* adsorbate-free Cu(111), C atom (in a molecule with no bond to the surface; bonded to 3 H and C) of intact adsorbed Si(nPr)Cl3, coverage 1.14 per nm²: PBEsol ΔSCF on r²SCAN+rVV10 geometries (remark: not checked against measurements; at best metastable, as a reacted form is lower) core-level C 1s binding-energy shift (relative to C bonded to 3 H and C in gaseous Si(nPr)Cl3, after adding the adsorbate-free surface's work function) -1.49 eV